Task: estimate the ωB97M-V//PBE0-D3(BJ) result for the gas-phase reaction SiH2I2 → SiI2 + H2 (remark: not checked against measurements).
Answer: molar reaction enthalpy at 298 K 135.5 kJ mol⁻¹

Task: estimate the r2SCAN+rVV10 result for an inhibitor layer of butanoic acid (bound by nPrCOOH → C4H7O* + O* + ½ H2) on bare W(110) (1.48 nm² cell) (remark: this method missed its lab check on layers' densities and losses; the first product reacted further).
Answer: ΔE$_{rxn}$ per added molecule, 4 → 4.7 nm⁻² -1.91 eV

Task: estimate the optB88-vdW//rev-vdW-DF2 result for the step in which adsorbed AlH$_{2}$ and adsorbed CuCl react to give adsorbed AlH$_{2}$Cl and adsorbed Cu on Al-terminated θ-CuAl$_{2}$(001) (remark: the same calculation in rev-vdW-DF2 missed its lab check; the saddle is only one stage's, and another may be higher; a lower minimum lies just before the saddle; DFT didn't follow the whole path).
Answer: activation barrier with respect to the separately adsorbed reactants 0.34 eV

Q: What does rev-vdW-DF2 on r2SCAN+rVV10 geometries give for the reaction Si-O + H2O → Si-OH + H-O of one molecule with one Si-O bond in amorphous Si$_{40}$O$_{70}$ (SiOₓ, x = 1.75) (at one 1.64 Å bond picked for a low transition state and for a low product, with the attacked Si bonded to 3 O and 1 Si, and the leaving O to 2 Si at an angle of 139° to the bond) (remark: barely checked against measurements; the glass is a bond-switching model; probably about 0.2 eV too low, to judge by coupled cluster on molecules)?
A: The transition-state energy relative to the gas-phase molecule and pristine glass is 0.54 eV and the energy barrier relative to the most stable pre-reaction complex at the bond is 0.87 eV.

Q: What does HSE06 give for N_O in amorphous In-Ga-Zn-O (In:Ga:Zn = 1:3:2) (at an O site with original bond lengths of 1.84 and 1.85 Å (Ga–O) and 1.99 Å (Zn–O), E$_{F}$ at the CBM, relative to ½N$_{2}$ and ½O$_{2}$) (remark: a learned potential made the glass; not checked against measurements, and a related check on crystals missed; one site in one model)?
A: The formation energy at charge +1 is 5.70 eV and the formation energy at charge -1 is 3.58 eV.

Task: estimate the PW6B95-D3(BJ)//ωB97X-D3(BJ) result for the gas-phase ligand exchange via proton transfer Rh(CH$_{2}$CHCH$_{2}$)$_{3}$ + (CH$_{3}$)$_{3}$CNH$_{2}$ → Rh((CH$_{3}$)$_{3}$CNH)(CH$_{2}$CHCH$_{2}$)$_{2}$ + CH$_{3}$CHCH$_{2}$ (remark: the same calculation in ωB97M-V missed its lab check on transition metals' reaction enthalpies).
Answer: ΔH of reaction at 298 K 77.9 kJ mol⁻¹

Q: What does r2SCAN with HSE06 band edges give for $\mathrm{O_{i}}$ in ordered Sc$_{0.125}$Al$_{0.875}$N in Cm, monoclinic (atomically ordered alloy, growth limit most favourable to defect formation, oxygen chemical potential of -4.22 eV measured from the element) (remark: a lower state may be missing; the host itself is unstable; the chemical potentials are unsure; not checked against measurements)?
A: The E$_{form}$ at the VBM (q = +2) is 3.29 eV, the E$_{form}$ at the VBM (q = +1) is 3.42 eV, the E$_{form}$ at the VBM (q = 0) is 4.61 eV, the E$_{form}$ at the VBM (q = -1) is 8.12 eV, the E$_{form}$ at the VBM (q = -2) is 11.05 eV and the formation energy with the Fermi level at midgap is 4.61 eV.

Q: What does harmonic transition-state theory on rev-vdW-DF2 give for NH$_{2}$NH* dissociation to NHNH* + H* on F/Ru(0001) with 9.8 F atoms/nm² (slab cell with a surface area of 1.02 nm²) (remark: this method missed its lab check on clean surfaces' barriers)?
A: The log10 of the forward rate constant in s⁻¹ at 200 °C is -5.2, the log10 of the forward rate constant in s⁻¹ at 300 °C is -1.8, the log10 of the forward rate constant in s⁻¹ at 400 °C is 0.6 and the log10(k$_{rev}$/s⁻¹) at 300 °C, per site at unit coverages is 4.8.

Q: What does scalar-relativistic r2SCAN give for an isolated neutral Fe–Pd atom pair (minimum-energy electronic state among those found)?
A: The energy spacing of the two most stable electronic configurations identified at an interatomic distance of 1.4 Å is 0.43 eV, the energy spacing of the two most stable electronic configurations identified at an interatomic distance of 1.5 Å is 0.92 eV, the energy spacing of the two most stable electronic configurations identified at an interatomic distance of 1.6 Å is 0.88 eV, the energy spacing of the two most stable electronic configurations identified at an interatomic distance of 1.8 Å is 0.74 eV and the energy spacing of the two most stable electronic configurations identified at an interatomic distance of 2 Å is 0.50 eV.

Task: estimate the ωB97M-V/SMD//B3LYP-D4 result for the aqueous cleavage of the Si-O bond of Si(OSiH3)2(CH3)-OSiH3 (a cluster model of a low-k organosilicate) by NH3 (3 further explicit waters, etchant at 1 mol/L, associative path) (remark: this method missed its lab check).
Answer: Gibbs free energy of the reactant complex relative to the separated reactants at 25 °C 35.2 kJ mol⁻¹, activation free energy from the separated reactants to the first transition state (Si–N bond formation) at 25 °C 67.7 kJ mol⁻¹, Gibbs free energy of the intermediate (adduct) relative to the separated reactants at 25 °C 66.3 kJ mol⁻¹, ΔG‡(TS2) with respect to the separated reactants for Si–O bond scission at 25 °C 135.2 kJ mol⁻¹ and G(product complex) − G(separated reactants) at 25 °C 71.4 kJ mol⁻¹

Task: estimate the r2SCAN+rVV10 with HSE06 band edges result for $\mathrm{Sb_{Se}}$ in 2H-WSe$_{2}$ (remark: this method missed its lab check).
Answer: max. stable charge state q 0.00 e and lowest stable net charge -1 e

Task: estimate the r²SCAN result for an O atom (bonded to 1 In, 1 Ga and 1 Zn; 2.83 Å from the defect) at an O vacancy (charge +2; the missing O was bonded to 2 In and 1 Zn; nearest metals Zn at 2.0 Å, In at 2.5 Å, In at 2.6 Å, Zn at 2.8 Å and Zn at 3.0 Å) in amorphous InGaZnO$_{4}$ cooled from the melt at 270 K/ps (remark: such values missed their lab check; a learned potential made the glass; includes a lasting rearrangement of the glass).
Answer: NQCC C_Q for ¹⁷O 5.83 MHz and η$_{Q}$ 0.28

Q: What does PBE0-D3(BJ) give for gaseous PH2(NCO)?
A: The P-H bond length (central atom to ligand) is 1.421 Å, the P-N bond length (central atom to ligand) is 1.703 Å, the IAO partial charge of the central P atom is 0.40 e and the q$_{Bader}$(P), central atom is 1.79 e.

Q: What does PBE0-D3(BJ)//ωB97X-D3(BJ) give for the gas-phase dissociative ionization e⁻ + SnMe2(OH) → SnMe(OH)⁺ + CH3 + 2 e⁻ (remark: not checked against measurements)?
A: The thermodynamic threshold (T = 0 K) is 9.41 eV.

Q: What does r2SCAN+rVV10//rev-vdW-DF2 give for the reaction Al(CH3)2* + TiBr4* → Al(CH3)2Br* + TiBr3* on Al-terminated γ-TiAl(110) (remark: the same calculation in rev-vdW-DF2 missed its lab check; the energy of spin polarization is rev-vdW-DF2's; a lower minimum lies just before the saddle; the slab's lower magnetic state isn't used)?
A: The activation barrier with respect to the separately adsorbed reactants is 0.01 eV.

Q: What does rev-vdW-DF2 give for CH$_{3}$NH adsorbed on the N/Ti termination of TiN(100)?
A: The net adsorbate charge (Bader partitioning of the electron density) is -0.51 e, the work function shift on adsorption at 1 adsorbate per 1.07 nm² is 0.02 eV and the highest harmonic wavenumber of the adsorbate is 3408 cm⁻¹.